{"formula": "HfN", "sg": "Fm-3m", "case": "Co on Hf's site", "xc": "optB86b-vdW on r2SCAN geometries", "remark": "not checked against measurements", "solution energy (against bulk Co and bulk Hf) [eV]": 3.56}
{"formula": "alpha-Al2O3", "case": "Cu interstitial, charge 0, spin 1/2, about C1 symmetry, nucleus: Cu with 6 O at 2.01 to 2.35 Å and 2 Al at 2.12 to 2.28 Å, part of the defect, 2.12 Å from the atom with the most spin", "xc": "DFT-HSE06", "remark": "transition-metal guests' couplings missed their lab check; this charge is never the stable one", "principal ⁶³Cu hyperfine value (smallest in size) [MHz]": 2615, "principal ⁶³Cu hyperfine value (middle in size) [MHz]": 2637, "principal ⁶³Cu hyperfine value (largest in size) [MHz]": 2827, "core-polarization part of the isotropic ⁶³Cu hyperfine coupling [MHz]": 13.3}
{"formula": "thermal atomic layer deposition of Rh on Rh(211) using [RhCl(PF3)2]2, O3 and H2, pulsed in that order", "case": "doses: 10 Pa for 2 s then 100 Pa for 10 s then 100 Pa for 10 s, with 5 s purges", "xc": "a mean-field microkinetic model on optB88-vdW//rev-vdW-DF2 (worse than guessing on published processes)", "remark": "this model missed its lab check; every site acts as a step edge in the model; self-limited growth", "net Rh growth per cycle (100 °C) [atoms/nm²]": 3.4, "net Rh growth per cycle (200 °C) [atoms/nm²]": 5.5, "net Rh growth per cycle (300 °C) [atoms/nm²]": 8.7}
{"formula": "Si(001) surface with a 2×1 surface unit cell and H termination", "case": "reaction Sn (second layer) + Si (top layer) → Sn (top layer) + Si (second layer) (direct exchange between the top two layers; the two bonded atoms swap places directly, with no adatom or vacancy to help), 2.36 nm² cell", "xc": "transition-state theory on RPBE//r2SCAN+rVV10", "remark": "not checked against measurements", "log10 of the rate constant of crossing the barrier in s⁻¹ (400 °C)": -5.8, "log10 of the rate constant of crossing the barrier in s⁻¹ (600 °C)": -1.2, "log10 of the rate constant of crossing the barrier in s⁻¹ (800 °C)": 1.6, "log10 of the rate constant of crossing the barrier in s⁻¹ (1000 °C)": 3.6}